At the DFT-LDA level, Ag6AsPO8 [P23] shows a DOS within ~0.4 eV of EF of 0.073 states/eV per atom. According to DFT (r2SCAN), hexagonal close-packed Li has a DOS within ~0.4 eV of EF of 0.430 states/eV per atom.